Task: estimate the r2SCAN+rVV10 result for LaAgSiS4 (Ama2).
Answer: formation energy -1.3 eV per atom

Task: estimate the HSE06 result for monoclinic Li2PtSe3 (C2/m, monoclinic).
Answer: theoretical band gap 1.3 eV